First-principles data

- rhombohedral Mo3TeS8 (R-3m): hybrid DFT (HSE06) (remark: doubtful: it includes the strain energy of another functional's geometry) E_form -0.32 eV per atom